Calculated properties

r2SCAN+rVV10 gives hexagonal CuSr<sub>4</sub>SbTe<sub>3</sub> (space group P6<sub>3</sub>/mmc) a compression modulus of 42 GPa.
r2SCAN+rVV10 gives hexagonal Cu<sub>3</sub>P(10-11) surface (space group P6<sub>3</sub>/mmc) a surface energy σ of 1.07 J/m².
DFT-r2SCAN predicts that ThTaN3 (space group Cmcm) has a calculated density of 11.62 g/cc, a ΔE vs. competing phases of 152 meV/atom, a cohesion energy of 7.21 eV atom⁻¹ and an electronic DOS g(E<sub>F</sub>) of 0.04 per eV per atom.
DFT-r2SCAN predicts that orthorhombic Mg<sub>2</sub>GeSiN<sub>4</sub> (space group Pmn2<sub>1</sub>) has a calculated band gap of 3.07 eV.
DFT-r2SCAN predicts that monoclinic V<sub>2</sub>Gd<sub>2</sub>O<sub>2</sub>Se<sub>3</sub>(20-3) surface (space group C2/m) has a surface energy σ of 0.67 J/m².
r2SCAN+U predicts that triclinic MgCu<sub>16</sub>Sr<sub>7</sub>O<sub>24</sub> (space group P1) has a calculated density of 5.44 g/cc and a ΔE vs. competing phases of 47 meV/atom.
DFT-HSE06 gives Gd1 Na1 Ni1 O6 W1 (space group P21, No. 4) a formation energy per atom of -2.42 eV atom⁻¹.
DFT-r2SCAN gives HfNi5 (space group F-43m) an average volume per atom of 12.1 Å³ per atom.
r2SCAN+rVV10 predicts that PaTaO4F2 (space group Pnma) has a formation energy per atom of -3.56 eV atom⁻¹.
DFT-HSE06 gives tetragonal BeMgF<sub>4</sub> (space group I-4) an average volume per atom of 20.0 Å³ per atom.
an estimate of Ce³⁺'s light (r2SCAN+U ΔSCF and a learned potential's force constants, scaled to measurement) gives tetragonal Hf<sub>2</sub>Al<sub>2</sub>Ca<sub>3</sub>SiO<sub>12</sub> (space group I4<sub>1</sub>/acd) (site: Ca2) a predicted energy of the 5d–4f luminescence of Ce³⁺ of 2.70 eV.
DFT-r2SCAN gives C40 TiSi<sub>2</sub> (space group P6<sub>2</sub>22) a ΔE vs. competing phases of 38 meV/atom and an electronic DOS g(E<sub>F</sub>) of 0.39 per eV per atom.
DFT-r2SCAN predicts that tetragonal CuSbTe (space group I4<sub>1</sub>md) has an average volume per atom of 28.5 Å³ per atom.
r2SCAN+D4 predicts that hexagonal GaLaC<sub>6</sub>(0001) surface (space group P6/mmm) has a surface energy σ of 0.18 J/m².
DFT-r2SCAN gives rhombohedral Al<sub>3</sub>NbZrSc (space group R3m) a modulus of rigidity of 73 GPa and an elastic modulus of 180 GPa.
DFT-r2SCAN gives tetragonal Cu<sub>2</sub>ZrScGeSi (space group I4mm) a modulus of rigidity of 79 GPa and an elastic modulus of 197 GPa.
r2SCAN+rVV10 gives triclinic In<sub>16</sub>MnGeAs<sub>6</sub>Se<sub>36</sub> (space group P1) an average volume per atom of 26.9 Å³ per atom.
r2SCAN+rVV10 gives Ti(IO3)4 (space group P-1, triclinic) a formation energy per atom of -0.88 eV atom⁻¹.
DFT-r2SCAN predicts that rhombohedral Co<sub>7</sub>Ti<sub>4</sub>Si<sub>4</sub> (space group R3m) has a compression modulus of 209 GPa.
HSE06 with spin-orbit coupling gives ScAlO3 (space group R3c) a calculated band gap of 6.65 eV.
DFT-r2SCAN predicts that hexagonal CuIrNi<sub>6</sub>(10-10) surface (space group P-6m2) has a surface energy σ of 2.13 J/m².
DFT-HSE06 predicts that Sr8ON4 (space group F-43m) has a calculated smallest direct band-gap energy E<sub>g</sub>,dir of 1.03 eV and a calculated band gap in the presence of spin-orbit coupling of 0.85 eV.
vdW-DF-cx gives rhombohedral SrIF (space group R-3m) a calculated density of 4.46 g/cc and a ΔE vs. competing phases of 138 meV/atom.
DFT-r2SCAN gives monoclinic YKSiS<sub>4</sub> (space group P2<sub>1</sub>) a formation energy per atom of -1.65 eV atom⁻¹.
rev-vdW-DF2 gives tetragonal PdNbTa<sub>6</sub>Se (space group P4/nmm) a formation energy per atom of -0.24 eV atom⁻¹.
r2SCAN+D4 gives tetragonal Bi<sub>3</sub>O<sub>2</sub>S<sub>2</sub>I(112) surface (space group I4mm) a surface energy σ of 0.49 J/m².
HSE06+D3 gives tetragonal GeSi<sub>9</sub> (space group I-4) a net magnetization of 0.00 μB per atom.
DFT-r2SCAN predicts that the (211) surface of A15 Nb3Ge (space group Pm-3n) has an electron work function of 3.80 eV.
DFT-HSE06 predicts that FeSi22O44(PO4) (space group P1) has a calculated band gap of 4.97 eV.
DFT-r2SCAN predicts that rhombohedral Ir<sub>2</sub>RuTi<sub>2</sub>Ge<sub>2</sub> (space group R3m) has a calculated band gap of 0.64 eV.
DD-RSH-CAM, with the vacuum from r2SCAN predicts that rhombohedral PbBa<sub>2</sub>B<sub>6</sub>O<sub>12</sub>(0001) surface (space group R-3) has an ionisation energy of the most stable surface (DD-RSH-CAM) of 6.56 eV.
r2SCAN with the RPA's correction predicts that a neutral iridium vacancy in CsCl-type GaIr has a V_Ir formation energy (RPA-corrected) of -0.20 eV.